Simulation summary

orthorhombic Al$_{6}$Fe (space group Cmcm), Co$_{\mathrm{Al}}$ defect (site 3 of 3), substitution level 1/24 / PBEsol+DMFT / largest persistent d-electron local moment in the paramagnet 0.276 Bohr magnetons / largest instantaneous d-electron local moment 1.633 Bohr magnetons